Simulation summary

At the M06-SX level, ordered Sc$_{0.5}$Ga$_{0.5}$N [No. 99] shows a calculated min. direct gap of 1.812 eV.
At the HSE level, CsGeO$_{6}$I [No. 149] shows a calculated min. direct gap of 4.848 eV.
At the HSE level, K$_{2}$TlCl$_{3}$ [No. 71] (ε$_{biax}$ = +0.5% in the (100) plane) shows a calculated min. direct gap of 4.949 eV, an elastic strain energy of 0.158 meV atom⁻¹ and a half-trace of the in-plane stress tensor (compression negative) of 0.153 GPa.
According to DFT-LDA, LaHfNbO6 [P-31c] (+1% biaxial strain in the (0001) plane) has a calculated min. direct gap of 3.768 eV.
At the DD-r2SCANH+SOC level, Ge$_{2}$Nb$_{2}$O$_{7}$ [No. 12] shows a calculated min. direct gap of 2.907 eV.
At the GW (G0W0 from r2SCAN) level, ordered Rb$_{0.5}$Cs$_{0.25}$K$_{0.25}$AgS [No. 12] (ε$_{biax}$ = -1% in the (100) plane) shows a calculated min. direct gap of 1.255 eV.
According to GGA-PBEsol, Cu$_{3}$TaTe$_{4}$ [No. 215] has a calculated min. direct gap of 1.552 eV.
According to HSE, rutile SnO2 [P42/mnm] (+3% biaxial strain in the (100) plane, other dimensions held) has a calculated min. direct gap of 2.179 eV, an elastic strain energy of 32.28 meV atom⁻¹ and a half-trace of the in-plane stress tensor (compression negative) of 13.41 GPa. Measurements on unstrained SnO2 (rutile, P42/mnm) find a band gap of 3.54 eV (298 K, direct).